We ran rev-vdW-DF2 on breakdown of CF3C(O)CC(CF3)O already adsorbed on iridium (100) into CC(CF3)O* and CF3CO* (remark: this method missed its lab check) and found that its reaction barrier measured from the adsorbed reactant is 0.98 eV.